Simulation summary

Within rev-vdW-DF2, the band of the Si-O stretch of OH bonded to Hf and Si (mixed with the torsion of OH bonded to Si; 2 modes per cell) at the reacting site before the step Hf-O-H* + Zr(NMe2)4 → Hf-O-Zr(NMe2)3* + HNMe2 (earlier: HfCl4 binds at O-H and loses Cl as HCl, then H2O replaces the grafted group's Cl with OH, releasing HCl (three times)) on (101) surface of α-cristobalite SiO$_2$ with 4.9 Q³ silanols/nm² (simulation cell of 1.6 nm²) is found to have a d$_{avg}$ of the bonds involved in the stretching mode of 1.682 Å.